Simulation summary

low-density a-InGaZnO4 (ρ = 5.53 g/cm³), O atom (bonded to 1 Ga and 2 Zn; to 1 Ga and 3 Zn without the defect; 2.57 Å from the defect) at an O vacancy (charge +2; the missing O was bonded to 2 In and 1 Ga; nearest metals In at 2.5 Å, Ga at 3.0 Å, In at 3.0 Å, Zn at 3.1 Å and In at 3.3 Å) | r²SCAN (remark: such values missed their lab check; a learned potential made the glass) | quadrupole coupling C_Q of ¹⁷O: 5.14 MHz | field-gradient asymmetry η: 0.49